Computed values

rock-salt MgO, complex of a Sc substitutional on Mg and an interstitial H atom, charge 0, atom: O with 5 Mg at 2.10 to 2.14 Å and 1 Sc at 2.19 Å, 2.2 Å from the defect by HSE06 ΔSCF on r2SCAN geometries (remark: such values missed their lab check) => O 1s core-level shift relative to the perfect crystal 0.12 eV
bare monoclinic ZrO2(-111), O atom (bonded to C and Si, and to Zr of the surface; one of 3 alike) of intact adsorbed Si(OEt)4, coverage 0.75 per nm² by HSE06 ΔSCF on r2SCAN+rVV10 geometries (remark: not checked against measurements) => ΔBE(O 1s) vs. O bonded to C and Si in TEOS(g) 0.04 eV
amorphous GaZnO_x (Ga/Zn = 2/1), O atom (of those within 4 Å) whose 1s level changes most at an O vacancy (charge +2) by HSE06 ΔSCF on r2SCAN geometries (remark: not checked against measurements; a learned potential made the glass; without the cell's charged background, about 0.2 eV higher per unit of positive charge; some sites include a lasting rearrangement of the glass) => mean O 1s binding-energy shift of the 3 sites coordinated by 3 Ga and 1 Zn, referenced to the mean for O in the defect-free film 0.54 eV, mean O 1s binding-energy shift of the 3 sites coordinated by 1 Ga and 3 Zn, referenced to the mean for O in the defect-free film 0.34 eV
beta-Ga2O3 (space group C2/m), Ge on Ga's site next to Mg on Ga's site, charge 0, on the Ga site with 4 O at 1.84 to 1.87 Å and the Ga site with 6 O at 1.94 to 2.07 Å, atom: O with 1 Ge at 1.74 Å, 1 Ga at 1.98 Å and 1 Mg at 2.08 Å, 1.7 Å from the defect by r2SCAN ΔSCF (remark: such values missed their lab check) => O 1s BE shift referenced to the same crystallographic site in the pristine host 0.36 eV, O 1s BE shift referenced to the mean over O sites in the pristine host 0.14 eV, O 1s initial-state CLS vs. the equivalent site in defect-free bulk 0.20 eV, ΔE_B(O 1s) due to final-state effects (vs. the same site in the pristine host) 0.16 eV
amorphous InZnO_x (In/Zn = 5/1), O atom (neighbours Zn at 1.91 Å (which has 4 O), Zn at 1.94 Å (5 O), In at 2.07 Å (5 O), In at 2.34 Å (6 O)), sample 5, generated by quenching, no defect introduced by HSE06 ΔSCF on r2SCAN geometries (remark: not checked against measurements; a learned potential made the glass) => O 1s binding energy relative to the average for oxygen in the defect-free film 0.08 eV
HfZrO4 (space group Pc), La on Zr's site next to Y on Zr's site, polar orthorhombic phase, Hf and Zr in alternate (001) planes, charge 0, atom: O with 1 O at 1.50 Å, 1 Zr at 2.20 Å, 1 Y at 2.32 Å and 1 Hf at 2.38 Å, 2.3 Å from the defect by r2SCAN ΔSCF (remark: such values missed their lab check) => O 1s BE shift referenced to the same crystallographic site in the pristine host 2.93 eV, O 1s BE shift referenced to the mean over O sites in the pristine host 2.71 eV, O 1s initial-state CLS vs. the equivalent site in defect-free bulk 2.92 eV, ΔE_B(O 1s) due to final-state effects (vs. the same site in the pristine host) 0.01 eV
amorphous GaZnO_x (Ga/Zn = 5/1), O atom (neighbours Ga at 1.82 Å (which has 4 O), Ga at 1.89 Å (5 O), Zn at 2.02 Å (4 O); 2.53 Å from the defect) at an O vacancy holding one H (charge +1; as H on metal; the missing O was bonded to 2 Ga and 1 Zn; nearest metals Ga at 1.8 Å, Ga at 2.2 Å, Zn at 2.4 Å, Ga at 2.9 Å and Ga at 3.1 Å) by HSE06 ΔSCF on r2SCAN geometries (remark: not checked against measurements; a learned potential made the glass; without the cell's charged background, about 0.2 eV higher per unit of positive charge) => O 1s binding energy relative to the average for oxygen in the defect-free film -0.12 eV
amorphous Ga-Zn oxide (Ga:Zn = 1:2), O atom (of a hydroxyl; neighbours Ga at 1.84 Å (which has 4 O), Ga at 1.88 Å (4 O); H at 0.996 Å; 1.0 Å from the defect) at interstitial H (charge -1; as a hydroxyl; nearest metals Ga at 2.4 Å, Ga at 2.5 Å, Zn at 2.8 Å, Ga at 2.8 Å and Zn at 3.3 Å) by HSE06 ΔSCF on r2SCAN geometries (remark: a learned potential made the glass; it may ionize in a larger cell; metals trap two of the electrons, and in HSE06 such forms are almost never as stable as charge +1; includes a lasting rearrangement of the glass; without the cell's charged background, about 0.2 eV higher per unit of positive charge) => O 1s binding energy relative to the average for oxygen in the defect-free film 1.92 eV
cation-terminated In0.5Ga0.5As(001) capped with Al2O3, O atom (bonded to 3 Al at 1.72 to 1.88 Å; 3.5 Å from the defect's centre; 2.8 Å into the amorphous Al2O3 from the interface) at a Ga dangling bond (backed by two As and one O) with added F (charge 0; at the interface) in a stack by HSE06 ΔSCF (remark: atoms' shifts narrowly missed their lab check; one small model of the interface; the alloy is an ordered stand-in) => O 1s CLS vs. mean BE inside defect-free a-Al2O3 -1.15 eV
a-Al2O3 on a-SiO2, O atom (bonded to 2 Al at 1.71 to 1.72 Å with an angle of 167°; 3.3 Å from the defect's centre; 4.7 Å into the amorphous Al2O3 from the interface) at an O vacancy with added 2 H (charge +4; 2.0 Å into the amorphous Al2O3 from the interface) in a stack by r2SCAN ΔSCF on HSE06 geometries (remark: atoms' shifts narrowly missed their lab check; one small model of the interface; includes a wider rearrangement of the stack; an unsure alignment; atoms move off their sites; the passivant doesn't stay bonded at the defect) => O 1s CLS vs. mean BE inside defect-free a-Al2O3 1.31 eV
a-In–Ga–Zn–O with cation ratio In:Ga:Zn = 5:1:6, O atom (of a hydroxyl; neighbours In at 2.18 Å (which has 5 O), In at 2.26 Å (6 O), In at 2.26 Å (6 O); H at 1.032 Å; 1.03 Å from the defect) at interstitial H (charge +1; as a hydroxyl; nearest metals In at 2.4 Å, Zn at 2.5 Å, In at 2.6 Å, In at 2.7 Å and In at 3.0 Å) by LAK ΔSCF on r2SCAN geometries (remark: a learned potential made the glass; without the cell's charged background, about 0.2 eV higher per unit of positive charge) => O 1s binding energy relative to the average for oxygen in the defect-free film 0.91 eV
amorphous InGaO_x (In/Ga = 1/1), O atom (of a hydroxyl; neighbours In at 2.18 Å (which has 4 O), In at 2.24 Å (6 O), Ga at 2.24 Å (5 O); H at 0.976 Å; 0.98 Å from the defect) at interstitial H (charge -1; as a hydroxyl; nearest metals In at 2.4 Å, Ga at 2.6 Å, In at 2.8 Å, Ga at 3.1 Å and Ga at 3.3 Å) by r2SCAN ΔSCF (remark: a learned potential made the glass; metals trap two of the electrons, and in HSE06 such forms are almost never as stable as charge +1; without the cell's charged background, about 0.2 eV higher per unit of positive charge) => O 1s binding energy relative to the average for oxygen in the defect-free film 1.33 eV
hydroxylated monoclinic HfO2(-111) surface (2.3 terminal OH/nm², 2.3 bridging OH/nm²), O atom (in C3H8AlO2; bonded to H and Al) of the adsorbed product of the step O-AlMe(OiPr)* + H2O → O-Al(OH)(OiPr)* + CH4 (earlier: AlMe2(OiPr) monomer binds at O-H and loses Me as CH4), at a coverage of 0.76/nm² by r2SCAN ΔSCF on r2SCAN+rVV10 geometries (remark: not checked against measurements; the product may have lower forms) => O 1s core-level shift with respect to O bound to 2 H atoms in gaseous H2O -2.94 eV, initial-state part of BE(O 1s) − BE(1s of O bonded to 2 H in H2O gas) -0.77 eV, O 1s final-state shift (screening part only) vs. O bonded to 2 H in H2O(g) -2.17 eV
SiO2 on Si0.5Ge0.5(001) strained to Si, O atom (bonded to 3 Si at 1.76 to 1.87 Å; 2.6 Å from the defect's centre; 1.6 Å into the Si0.5Ge0.5 from the interface) at interstitial H (charge +1; 0.4 Å into the amorphous SiO2 from the interface) in a stack by r2SCAN ΔSCF on HSE06 geometries (remark: atoms' shifts narrowly missed their lab check; one small model of the interface; the alloy is an ordered stand-in; includes a wider rearrangement of the stack; a final state kept from drawing electrons into an empty level) => ΔBE (O 1s, same atom, with defect minus without) 2.07 eV
a-In–Ga–Zn–O with cation ratio In:Ga:Zn = 10:1:1, O atom (neighbours In at 2.09 Å (which has 5 O), In at 2.22 Å (6 O), In at 2.24 Å (6 O), In at 2.25 Å (6 O)), sample 5, generated by quenching, no defect introduced by HSE06 ΔSCF on r2SCAN geometries (remark: not checked against measurements; a learned potential made the glass) => O 1s binding energy relative to the average for oxygen in the defect-free film 0.13 eV
a-In–Ga–Zn–O with cation ratio In:Ga:Zn = 2:1:3, O atom (neighbours Ga at 1.92 Å (which has 4 O), In at 2.19 Å (6 O), In at 2.21 Å (5 O), In at 2.43 Å (6 O); 2.69 Å from the defect) at an O vacancy (charge +2; the missing O was bonded to 3 In and 1 Zn; nearest metals In at 2.2 Å, Zn at 2.4 Å, In at 2.4 Å, In at 2.5 Å and Zn at 2.8 Å) by r2SCAN ΔSCF (remark: not checked against measurements; a learned potential made the glass; without the cell's charged background, about 0.2 eV higher per unit of positive charge) => O 1s binding energy relative to the average for oxygen in the defect-free film 0.68 eV